Co-Pd compound Co₇Pd (P6̄m2, hexagonal), -0.5% equibiaxial strain in (101̄0) / TM / N(E) within ~0.2 eV of EF 0.818 states/eV per atom / spin polarization near the Fermi level -63.65 % / largest atomic spin magnetic moment 1.716 μ_B
Mn7Ru (I4/mmm) / MS-B86bl / N(E) within ~0.2 eV of EF 0.979 states/eV per atom / spin polarization near the Fermi level -10.93 % / largest atomic spin magnetic moment 2.816 μ_B
Ag-Ni-Cu-Al compound AgNiCuAl (Pmmm, orthorhombic) / optPBE-vdW / N(E) within ~0.2 eV of EF 0.451 states/eV per atom / average electron speed at the Fermi level 5.903 10⁵ m/s
Mg-Pd-Al compound Mg₂PdAl (P6₃/mmc, hexagonal) / TPSS / N(E) within ~0.2 eV of EF 0.311 states/eV per atom
C15 ZrCr2 (Fd-3m) / r2SCAN+rVV10 / N(E) within ~0.2 eV of EF 0.612 states/eV per atom
La-Au-Li compound LaAu₂Li₂ (I4/mmm, tetragonal), +1.6% equibiaxial strain in (001), other strain components zero / HSE06 / N(E) within ~0.2 eV of EF 0.456 states/eV per atom
Cu2NiSn (P4/nmm), on the lattice of Ag2NiSn / vdW-DF-C09 / N(E) within ~0.2 eV of EF 0.554 states/eV per atom
ScBi2S4 (R-3m), on the lattice of ScBi2Se4 / r2SCAN+rVV10 (remark: doubtful: a control may not isolate what it is meant to, or may not be quite as described) / N(E) within ~0.2 eV of EF 0.709 states/eV per atom
Mg-Ag-Zn compound MgAg₂Zn (P4/mmm, tetragonal) / r2SCAN / N(E) within ~0.2 eV of EF 0.246 states/eV per atom
YPd₂Ge₂ (yttrium palladium germanide) (I4/mmm, tetragonal) / r2SCAN-L / N(E) within ~0.2 eV of EF 0.524 states/eV per atom
Sr2Ni2Al (Immm) / PBEsol / N(E) within ~0.2 eV of EF 0.541 states/eV per atom
tantalum nitride (TaN) (P6̄2m, hexagonal), +3.6% [11̄00]/[112̄0] shear strain / PBEsol / N(E) within ~0.2 eV of EF 0.103 states/eV per atom / energy relative to the unstrained structure 7.486 meV per atom / shearing stress (τ) 5.918 GPa